Calculated properties

With HSE06, we obtain for NiF3 in R-3 a calculated VBM–CBM gap of 0.8 eV.
With GGA-PBEsol, we obtain for PdPtFe₆ in No. 225 a lowest Γ-point phonon frequency excluding acoustic modes (imaginary reported as negative) of 90.26 cm-1.
Calculations on P₂Se in No. 164 with r2SCAN+rVV10 yield a density of states within about 0.2 eV of the Fermi energy of 0.074 states/eV per atom.
Calculations on C14N2H6SeS in P1 with optB88-vdW yield a calculated min. direct gap of 1.627 eV.